When a neutral silver vacancy defect (v_Ag) in Ag1 Al1 Ga3 [P63mc, hexagonal] (40-atom simulation cell, with respect to the elemental phases) is calculated with PET-MAD-S 1.6 (machine-learned potential), the formation energy E_f is 0.38 eV.
We ran HSEsol on Ta2Nb4CN5 [P-6m2] and found that its density of electronic states g(E) within roughly 0.4 eV on either side of the Fermi level is 0.213 states/eV per atom.
When Al1 Mo1 Ta1 Ti1(1 1 0) surface [P4mm, tetragonal] (thickness t = 6.9 Å) is calculated with r2SCAN, the vacuum work function is 4.73 eV.
We ran PBEsol on La substituting for Y (15-fold site) in Y2Co12P7 [P-6] (1 in 4) and found that its density of electronic states g(E) within roughly 0.4 eV on either side of the Fermi level is 0.712 states/eV per atom, its spin polarisation near the Fermi level is -7.02 %, its total magnetization of the cell is 9.313 μB and its largest atomic spin magnetic moment is 0.712 μB.
When a 2D sheet of Ca1 I6 Sr2 [C2/m, monoclinic] (1-layer) is calculated with r2SCAN+D3(BJ), the cleaving energy is 0.15 J m⁻².
When STO(1 0 0) surface [P21/m, monoclinic] (thickness t = 16.1 Å) is calculated with r2SCAN, the EA is 1.89 eV. Experimentally, SrTiO3 (Pm-3m) has an electron affinity of 3.9 eV.
When N substituting for O (1-fold site) in a sheet of CuSO4 (1 in 16) is calculated with r2SCAN+D3(BJ)-ATM (remark: not the ground state; doubtful), the ionization potential is 7.84 eV.
When La2 Rh1 Sn4(1 1 0) surface [Amm2, orthorhombic] (thickness t = 4.8 Å) is calculated with BEEF-vdW (remark: doubtful: it includes the strain energy of another functional's geometry), the specific surface energy is 0.83 J m⁻².